Computed values

substitutional W on the Si site at the coherent C54 TiSi2(001)/O-terminated α-quartz SiO2(0001) interface, one solute atom per 0.59 nm², matched at 1:1 surface cells, rotated by 0.1°, SiO2 strained by -2.9% and -3.4%, with a the shortest axis and c the longest
functional: DFT-r2SCAN
remark: not checked against measurements; an idealized interface, with no sites tried inside the SiO2; may not be fully relaxed; may depend strongly on the coverage; the host has moments that may be an artifact; the conductor would break within itself first; the fracture surfaces are metastable; the bare oxygen-rich face may have a lower form
fracture-surface segregation energy of a substitutional solute relative to bulk TiSi2, solute on the TiSi2 side (negative if bound): -1.73 eV

S substituting for Si at the coincidence interface of C54 TiSi2(001) with N-terminated TiN(111), one solute atom per 1.38 nm², matched at 7:19 surface cells, rotated by 4.2°, TiN strained by -3.1% and -3.6%, with a the shortest axis and c the longest
functional: DFT-r2SCAN
remark: not checked against measurements; an idealized interface, with no sites tried inside the TiN; may depend strongly on the coverage; the host has moments that may be an artifact; the conductor would break within itself first; the fracture surfaces are metastable
fracture-surface segregation energy of a substitutional solute relative to bulk TiSi2, solute on the TiSi2 side (negative if bound): -2.86 eV